DFT results

| crystal | symmetry | functional | remark | magnetization M [μ_B/atom] |
|---|---|---|---|---|
| GdFeSc30Te16S32 | Pmm2 | r²SCAN+rVV10 | the magnetic order is undecided | 0.15 |